Simulation summary

Within rev-vdW-DF2, the band of the umbrella of CH3 bonded to Si (3 modes per cell) at the reacting site after the step SiMe3(NMe2) → SiMe3* + NMe2* on clean silicon (100) surface with p(2×2) dimer buckling (cell covering 1.2 square nanometres) (remark: not checked against measurements; the product may have lower forms) is found to have an IR band intensity per simulation cell (electric field along the surface normal) of 4.9 km/mol. Within CCSD(T)//ωB97X-D3(BJ), the gas-phase reaction GeH4 + HCl → GeH3Cl + H2 is found to have a ΔH_rxn at 298 K of -50.7 kJ mol⁻¹. A Zn atom (bonded to 5 O; 3.86 Å from the defect) at an O vacancy (charge 0; the missing O was bonded to 1 In and 2 Ga; nearest metals Ga at 1.9 Å, In at 2.2 Å, Ga at 3.0 Å, In at 3.0 Å and Zn at 3.5 Å) in InGaZnO4 in the amorphous state was studied in HSE06 on r2SCAN geometries (remark: such values missed their lab check; a learned potential made the glass; includes a lasting rearrangement of the glass), where its electric quadrupole interaction constant C_Q(⁶⁷Zn) equals 20.9 MHz. An O atom (bonded to 3 In; to 3 In and 1 Zn without the defect; 3.93 Å from the defect) at an O vacancy holding one H (charge +1; as H on metal; the missing O was bonded to 4 In; nearest metals In at 1.9 Å, In at 2.2 Å, In at 2.5 Å, Zn at 2.9 Å and In at 2.9 Å) in In-Zn-O in the amorphous phase (In:Zn at. ratio 1:2) was studied in LAK on r2SCAN geometries (remark: such values missed their lab check; a learned potential made the glass), where its ¹⁷O NMR quadrupolar coupling parameter C_Q equals 2.61 MHz.